DFT-r2SCAN gives a Ga atom (bonded to 4 O; 3.08 Å from the defect) at interstitial H (charge -1; as H on metal; nearest metals In at 1.8 Å, Zn at 2.1 Å, In at 2.8 Å, Ga at 3.1 Å and Zn at 3.3 Å) in amorphous InGaZnO4 (cooled at 270 K/ps) (remark: not checked against measurements; a learned potential made the glass; usually not the lowest form at this charge; includes a lasting rearrangement of the glass; without the cell's charged background, about 0.2 eV higher per unit of positive charge; with the core hole its sign may differ) a Ga 1s BE shift (initial state only) vs. mean Ga BE of the defect-free film of 0.07 eV and an initial-state ΔBE(Ga 1s) vs. the same atom without the defect of -0.11 eV.